DFT results

With r²SCAN+U, we obtain for monoclinic CuNi$_{4}$O$_{5}$ (C2/m, no. 12) a formation energy per atom of -1.1 eV per atom.